According to r2SCAN meta-GGA, Ba3ZrTi2O9 in Pmm2 (+2% uniaxial strain along [001]) has an electron band mass of 0.81 m₀.
According to DFT (PBEsol), TiSn2SiO8 in P3m1 (at 4 GPa) has an electron band mass of 0.79 m₀.
According to r2SCAN meta-GGA, Pb6Se5Te in P3m1 has an electron band mass of 0.25 m₀.
At the DFT (PBEsol) level, In4GaAlP6 in Cm shows an electron band mass of 0.09 m₀.
According to DFT (PBEsol), ordered Sn0.5Si0.5O2 in I4_1md (+1.2% biaxial strain parallel to (001)) has an electron band mass of 0.27 m₀.
Experiment gives unstrained CdS (P63mc) an electron mass of 0.21 m_e (average weighted mass). According to rSCAN, wurtzite CdS (biaxially strained by +2.4% in the (11-20) plane, cell otherwise fixed) has an electron band mass of 0.14 m₀.
At the r2SCAN meta-GGA level, K2PdC2 in P-3m1 shows an electron band mass of 0.39 m₀.
According to DFT-LDA, ZrSSe in P3m1 has an electron band mass of 0.49 m₀.
According to DFT (PBEsol), Zr4Pt3NiGe4 in R3m has an electron band mass of 1.25 m₀.
At the DFT-LDA level, vacancy-ordered double perovskite Cs2SnCl6 shows an electron band mass of 0.43 m₀.
According to mBJ, SnZn3Zr4O12 in Im-3 has an electron band mass of 1.02 m₀.
According to DFT (PBE), ScZnInO4 in R3m has an electron band mass of 0.26 m₀.
According to DFT (PBE), ScInGa2O6 in R3 has an electron band mass of 0.29 m₀.
According to DFT (PBE), Mg4HfSiO8 in C2/m (at 8 GPa) has an electron band mass of 0.45 m₀.
Experiment gives BP (zincblende, F-43m) an electron mass of 0.67 m_e (300 K). According to GFN1-xTB (tight binding), wurtzite BP has an electron band mass of 0.55 m₀.
According to DFT (PBE), CdMnTi2O6 in R-3 (R-3 configuration, 100% heteroatomic pairs) has an electron band mass of 2.87 m₀.
According to vdW-DF-cx, cubic perovskite BaZrO3 (uniaxial strain ε = -1.6% along [110]) has an electron band mass of 0.47 m₀.
According to r2SCAN meta-GGA, CSi3O8 in C2/m has an electron band mass of 0.68 m₀.
According to DFT (PBE), ScNbO4 in Cmmm (strained +2.25% in shear between [001] and [100]) has an electron band mass of 0.88 m₀.
At the DFT (PBEsol) level, Pb2InNbO6 in Amm2 (remark: doubtful) shows an electron band mass of 0.90 m₀.
According to AM05+U, Li2ZrMoO6 in R3 (remark: doubtful) has an electron band mass of 1.68 m₀.
According to DFT-LDA, ordered PbS0.5Se0.5 in Amm2 has an electron band mass of 0.14 m₀.
At the DFT (PBEsol) level, ordered Ge0.2Si0.8 in R3m (strained +2.25% in shear between [11-20] and [1-100]) (remark: doubtful: the gap is so narrow that the bands may be inverted) shows an electron band mass of 0.28 m₀.
According to DFT-LDA, CsBiF4 in R-3m (at 6 GPa) has an electron band mass of 1.26 m₀.
At the DFT-LDA level, GeSiN2O in Cc shows an electron band mass of 0.47 m₀.
At the rSCAN level, LaLuAl2O6 in R32 (+1.2% biaxial strain parallel to (0001)) shows an electron band mass of 1.62 m₀.
At the DFT (PBE) level, PbSrTi2O6 in P4/mmm (remark: doubtful) shows an electron band mass of 0.65 m₀.
According to DFT-LDA, CaSnCl4 in P4/nmm (at 2 GPa) has an electron band mass of 0.53 m₀.
According to r2SCAN meta-GGA, YSc3Al2N6 in C2 (+2% biaxial strain parallel to (001)) has an electron band mass of 0.36 m₀.
According to GFN1-xTB (tight binding), ordered Ge0.1Si0.9 in Imm2 has an electron band mass of 0.37 m₀.
According to r²SCAN+D3(BJ)-ATM, ZrSnHf2Si4O16 in Immm (-1.2% biaxial strain parallel to (001)) has an electron band mass of 0.77 m₀.
According to rSCAN, Sr2ZrSnO6 in I4/m (+0.75% biaxial strain parallel to (001)) has an electron band mass of 0.52 m₀.